First-principles data

GGA-PBEsol run on NbZrO4 in P-4m2, Sc substituting for Nb, under -2.4% of biaxial strain in the (001) plane, 1 in 4 (remark: doubtful) finished: density of states within about 0.4 eV of the Fermi energy = 0.338 states/eV per atom